Simulation summary

| Formula | Symmetry | Case | Method | Remark | Result |
|---|---|---|---|---|---|
| rhombohedral MgCaP2Se6 | R3 | ultrathin sheet, 1-layer-thick film | r²SCAN+rVV10 | - | E_vac − E_CBM 4.01 eV |
| Au4In3Sb3 | P3m1 | neutral Au vacancy (site 1 of 4), 30-atom cell | r²SCAN-L | - | average DOS within approximately ±0.4 eV of the Fermi level 0.384 states/eV per atom |
| trigonal AuPt2Te3(0001) slab | P-3m1 | 15.3 Å thick layer | r²SCAN+SOC | - | average DOS within approximately ±0.2 eV of the Fermi level 0.322 states/eV per atom |
| tetragonal PdPtCoV | I-4m2 | Fe_Co defect, 1/8 substitution | DFT (r2SCAN) | doubtful | average DOS within approximately ±0.4 eV of the Fermi level 0.671 states/eV per atom; spin polarization P close to the Fermi level -54.95 %; total magnetic moment per cell 2.961 μB; largest on-site spin moment 3.133 μB |
| TaNb3Al12 | P2/m | Ga substituting for Al (site 1 of 6), 1 in 24 | DFT-PBEsol | - | average DOS within approximately ±0.4 eV of the Fermi level 0.174 states/eV per atom |
| tetragonal MoGeSi(110) slab | P4/mmm | 9.2 Å thick layer | DFT-PBEsol | - | specific surface energy 2.16 J m⁻² |
| tetragonal ordered PdIn0.5Al0.5(110) slab | P4/mmm | 17.3 Å thick layer | HISS | doubtful | work function 4.69 eV |
| triclinic GaIn7GeP7 | P1 | middle pair | DFT (r2SCAN) | - | defect–defect interaction energy (negative if attractive) -0.004 eV |